Substitutional Al on the Re sublattice paired with a single Re vacancy in Re$_{2}$Al (#139) was studied in DFT-PBEsol (remark: the same calculation in r2SCAN missed its lab check on diffusion in compounds; a lower path may exist), where its migration barrier along c equals 4.33 eV and its Q∥c (formation plus migration), stoichiometric crystal at 300 °C equals 7.47 eV.
Vacancy-assisted aluminum migration in ZrN (#225) (Zr-site substitutional–vacancy pair, vacancy also on the Zr site) was studied in optB86b-vdW on r2SCAN geometries (remark: not checked against measurements; activation energies built on it missed their lab check), where its migration barrier in all three dimensions equals 4.08 eV and its maximum saddle-point energy of the dopant-moving jumps, with the lowest dopant–vacancy pair as zero equals 1.92 eV.
Ruthenium interstitial migration in InP (path: the lowest for long-range travel, charge 0) was studied in DD-r2SCAN, where its migration energy barrier equals 0.50 eV.
the Cu adatom on Al-terminated D513 Cu2Al3(0001) (most stable of the surface-atom displacements tried in the original surface cell) was studied in DFT-PBEsol (remark: the same calculation in r2SCAN missed its lab check on pure metals' adatoms; this form of the face wouldn't be stable in equilibrium), where its migration energy barrier equals 1.22 eV.
the Rh adatom on fcc Rh(311) (in a larger cell of 165 sites, ideal cut) was studied in DFT-PBEsol (remark: the same calculation in r2SCAN missed its lab check), where its migration barrier along [0$\bar{1}$1] equals 0.73 eV and its migration energy barrier transverse to [0$\bar{1}$1] equals 1.58 eV.
Vacancy-mediated palladium diffusion on the nickel sublattice in MnP-type NiSi (#62) (path: the lowest for long-range travel) was studied in DFT-r2SCAN (remark: not checked against measurements), where its migration energy barrier equals 2.59 eV.
Within DFT-r2SCAN, H migration by the interstitial mechanism in Mo (Im-3m) (path: the lowest for long-range travel) is found to have a migration energy barrier of 0.17 eV.
Boron interstitial migration in Ir (path: the lowest for long-range travel) was studied in RPBE, where its migration energy barrier equals 2.22 eV.
Within DFT-r2SCAN, vacancy-assisted copper migration in WC (#187) (W-site substitutional–vacancy pair, vacancy also on the W site) (remark: not checked against measurements; activation energies built on it missed their lab check) is found to have an in-plane migration barrier, (001) plane of 3.24 eV, an upper bound on the migration barrier for three-dimensional diffusion of 4.33 eV and a maximum saddle-point energy of the dopant-moving jumps, with the lowest dopant–vacancy pair as zero of 1.64 eV.
Vacancy-assisted indium migration in NiAl (#221) (Al-site substitutional–vacancy pair, vacancy also on the Al site) was studied in PBEsol on r2SCAN geometries (remark: not checked against measurements; an upper bound; activation energies built on it missed their lab check), where its migration barrier in all three dimensions equals 2.18 eV and its maximum saddle-point energy of the dopant-moving jumps, with the lowest dopant–vacancy pair as zero equals 1.69 eV.
Zinc interstitial migration in cuprite (Cu$_{2}$O) (path: the lowest for long-range travel, charge 0) was studied in DD-r2SCAN (remark: not checked against measurements), where its migration energy barrier equals 0.75 eV.
Within DFT-r2SCAN, the Si vacancy on the Y-terminated (010) surface of CrB-type YSi (unreconstructed, termination with the lowest surface energy) (remark: this method missed its lab check on pure metals' adatoms; uses lower magnetic states in which it wasn't relaxed; this ideal face wouldn't be stable in equilibrium) is found to have a migration barrier along [001] of 2.65 eV, an activation energy for diffusion along [001] (formation + migration), stoichiometric crystal at 300 °C of 4.30 eV, a migration energy barrier transverse to [001] of 3.11 eV and an effective diffusion barrier across [001], formation energy plus migration barrier, stoichiometric crystal at 300 °C of 4.76 eV.
Within DFT-r2SCAN, helium interstitial migration in 4H-SiC (path: the lowest for long-range travel within one plane, charge 0) (remark: not checked against measurements) is found to have a migration energy barrier of 2.16 eV.
Vacancy-assisted gold migration in TiSi$_{2}$ (#70) (replacing silicon, with a silicon-site vacancy as its partner, axes labelled in order of increasing length a, b, c) was studied in DFT-r2SCAN (remark: not checked against measurements; activation energies built on it missed their lab check), where its in-plane migration barrier, (001) plane equals 1.29 eV, its upper bound on the migration barrier for three-dimensional diffusion equals 1.36 eV and its maximum saddle-point energy of the dopant-moving jumps, with the lowest dopant–vacancy pair as zero equals 1.08 eV.
Within optB86b-vdW on r2SCAN geometries, silicon interstitial migration in Ti$_{2}$CN (#141) (alloy with an ordered atomic arrangement) (remark: not checked against measurements) is found to have a migration energy along [100] of 1.41 eV, a migration barrier in all three dimensions of 2.51 eV and a formation energy of the highest transition state for Si migration, referenced to bulk Si of 8.26 eV.
Within HSE06 on r2SCAN geometries, nickel interstitial migration in TiC (#225) (remark: not checked against measurements; a hybrid on so coarse a k-mesh is unreliable in a metal) is found to have a migration barrier in all three dimensions of 1.63 eV.
Within DFT-r2SCAN, fluorine interstitial migration in TiN (path: the lowest for long-range travel) (remark: not checked against measurements) is found to have a migration energy barrier of 1.14 eV, a ΔV$_{m}$ (> 0 if the migration barrier rises under compression) of 2.3 Å3, a minimum ∂E$_{m}$/∂ε$_{biax}$ over orientations, (001) plane, tensile strain positive of -384 meV/%, a strain derivative of the migration barrier for biaxial strain in the (001) plane (tensile positive), maximum over orientations of 92 meV/%, a min. dE_m/dε over orientations (uniaxial stress ∥ [100], tensile ε > 0) of -157 meV/% and an upper limit over orientations of the slope of hopping barrier versus tensile strain, uniaxial loading along [100] of 233 meV/%.
Copper interstitial migration in TaN (#187) was studied in DFT-r2SCAN (remark: not checked against measurements; a lower path may be missing), where its migration barrier in all three dimensions equals 4.01 eV and its formation energy of the highest transition state for Cu migration, referenced to bulk Cu equals 11.89 eV.
Oxygen interstitial migration in C (#227) (path: the lowest for long-range travel, charge 0) was studied in DFT-HSE06, where its migration energy barrier equals 3.11 eV.
Within DFT-HSE06, vacancy-mediated chlorine diffusion on the oxygen sublattice in alpha-Al$_{2}$O$_{3}$ (path: the lowest for long-range travel within one plane, charge +1) (remark: not checked against measurements) is found to have a migration energy barrier of 4.97 eV.
Within DFT-r2SCAN, lithium interstitial migration in zinc-blende SiGe (an ordered alloy, path: the lowest for long-range travel, charge +1) (remark: not checked against measurements) is found to have a migration energy barrier of 0.57 eV.
Within optB86b-vdW on r2SCAN geometries, vacancy-assisted molybdenum migration in Cu (#225) (Cu-site substitutional–vacancy pair, vacancy also on the Cu site) (remark: not checked against measurements) is found to have a migration barrier in all three dimensions of 0.90 eV, a maximum saddle-point energy of the dopant-moving jumps, with the lowest dopant–vacancy pair as zero of 0.90 eV and a binding energy of the solute–vacancy pair (positive values mean binding) of 0.04 eV.
the Mo adatom on Si-terminated A15 Mo3Si(110) (unreconstructed, termination with the lowest surface energy) was studied in DFT-PBEsol (remark: the same calculation in r2SCAN missed its lab check on pure metals' adatoms), where its migration barrier along [001] equals 0.70 eV and its activation energy for diffusion along [001] (formation + migration), stoichiometric crystal at 300 °C equals 1.98 eV.
Vacancy-assisted tungsten migration in Ta$_{2}$N (#162) (Ta-site substitutional–vacancy pair, vacancy also on the Ta site) was studied in DFT-r2SCAN (remark: not checked against measurements; activation energies built on it missed their lab check), where its in-plane migration barrier, (001) plane equals 3.73 eV, its upper bound on the migration barrier for three-dimensional diffusion equals 4.29 eV and its maximum saddle-point energy of the dopant-moving jumps, with the lowest dopant–vacancy pair as zero equals 3.73 eV.
Oxygen interstitial migration in c-BAs (path: the lowest for long-range travel, charge 0) was studied in DFT-r2SCAN (remark: not checked against measurements), where its migration energy barrier equals 2.43 eV, its ΔV$_{m}$ (> 0 if the migration barrier rises under compression) equals -1.9 Å3, its minimum ∂E$_{m}$/∂ε$_{biax}$ over orientations, (001) plane, tensile strain positive equals -85 meV/%, its strain derivative of the migration barrier for biaxial strain in the (001) plane (tensile positive), maximum over orientations equals 248 meV/%, its min. dE_m/dε over orientations (uniaxial stress ∥ [110], tensile ε > 0) equals -42 meV/% and its upper limit over orientations of the slope of hopping barrier versus tensile strain, uniaxial loading along [110] equals 205 meV/%.
Within RPBE on r2SCAN geometries, vacancy-assisted silver migration in Ta$_{2}$C (#164) (Ta-site substitutional–vacancy pair, vacancy also on the Ta site) (remark: not checked against measurements; activation energies built on it missed their lab check) is found to have an in-plane migration barrier, (001) plane of 3.33 eV, an upper bound on the migration barrier for three-dimensional diffusion of 4.58 eV and a maximum saddle-point energy of the dopant-moving jumps, with the lowest dopant–vacancy pair as zero of 2.17 eV.
Ru migration by the vacancy mechanism in TaC (Fm-3m) (on Ta's site, paired with a vacancy of Ta) was studied in DFT-r2SCAN (remark: not checked against measurements; activation energies built on it missed their lab check), where its migration barrier in all three dimensions equals 4.73 eV and its maximum saddle-point energy of the dopant-moving jumps, with the lowest dopant–vacancy pair as zero equals 3.22 eV.
Within RPBE, a vacant Si site on the Si/Zr-terminated (211) facet of Zr$_{2}$Si (structure type CuAl$_{2}$) (unreconstructed, termination with the lowest surface energy) (remark: the same calculation in r2SCAN missed its lab check on pure metals' adatoms; this ideal face wouldn't be stable in equilibrium) is found to have a migration barrier along [$\bar{1}$11] of 2.10 eV and an activation energy for diffusion along [$\bar{1}$11] (formation + migration), stoichiometric crystal at 300 °C of 2.88 eV.
the Ti adatom on Al-terminated Cmmm Al2Ti(001) (lowest-energy bulk-like termination, cell with a < b) was studied in DFT-PBEsol (remark: the same calculation in r2SCAN missed its lab check on pure metals' adatoms; its lowest form is Ti on Al's site plus Al adatom; this ideal face wouldn't be stable in equilibrium), where its migration barrier along [100] equals 1.19 eV, its activation energy for diffusion along [100] (formation + migration), stoichiometric crystal at 300 °C equals 2.15 eV, its energy difference ΔE (saddle point minus unreconstructed defect) for the [100] migration path equals 0.21 eV, its migration energy barrier transverse to [100] equals 1.95 eV, its effective diffusion barrier across [100], formation energy plus migration barrier, stoichiometric crystal at 300 °C equals 2.90 eV and its relative saddle energy (path ⊥ [100], unreconstructed defect taken as zero) equals 0.97 eV.
Within RPBE, diffusion of the Al vacancy along the coincidence interface of Al-terminated θ-CuAl2(001) with Ti(0001) (matched at 3:15 surface cells, rotated by 15°, Ti strained by 0.1% and -3.6%) (remark: the same calculation in r2SCAN missed its lab check; an idealized interface; metastable, as the host can rebuild around the defect; not relaxed in its magnetic state; the interface was relaxed in a higher electronic state) is found to have a migration barrier along [010] of 0.96 eV, a migration barrier along [$\bar{1}$00] of 0.96 eV, a lowest-direction migration energy relative to bulk of 0.45 eV and a migration barrier in the easiest direction minus the bulk's, plus the segregation energy of -0.07 eV.
An aluminum self-interstitial ($\mathrm{Al_{i}}$) in Pd$_{2}$Al$_{3}$ (#164) was studied in DFT-r2SCAN (remark: this method missed its lab check on diffusion in compounds), where its in-plane migration energy E$_{m}$ (⊥ c) equals 1.05 eV, its activation energy for diffusion in the basal plane (formation + migration), stoichiometric crystal at 300 °C equals 1.67 eV, its migration barrier along c equals 0.58 eV and its Q∥c (formation plus migration), stoichiometric crystal at 300 °C equals 1.20 eV.
Pd-Si divacancy in PdSi (Pnma) was studied in RPBE (remark: the same calculation in r2SCAN missed its lab check on diffusion in compounds; a lower path may exist), where its a-axis diffusion barrier equals 0.84 eV, its activation energy for diffusion along a (formation + migration), stoichiometric crystal at 300 °C equals 2.20 eV, its migration energy along the b axis equals 0.75 eV, its Q$_{b}$ (formation plus migration), stoichiometric composition at 300 °C equals 2.11 eV, its migration barrier along c equals 0.84 eV and its Q∥c (formation plus migration), stoichiometric crystal at 300 °C equals 2.20 eV.